{"formula": "Ti3MoSi2C6", "sg": "C2", "case": "(100) surface, 14.5 Å film", "xc": "r2SCAN meta-GGA", "work function [eV]": 3.85}
{"formula": "tetragonal TaWMo10", "sg": "I4/mmm, #139", "xc": "PET-OMAD-S (machine-learned potential)", "volume [Å³/atom]": 15.5}
{"formula": "orthorhombic Si8CGe7", "sg": "Amm2, #38", "xc": "r2SCAN meta-GGA", "lattice constant a [Å]": 3.821, "lattice constant b [Å]": 15.24, "lattice constant c [Å]": 10.79}
{"formula": "NbVC", "sg": "P3m1", "xc": "SevenNet-l3i5 (machine-learned potential)", "volume [Å³/atom]": 12.8}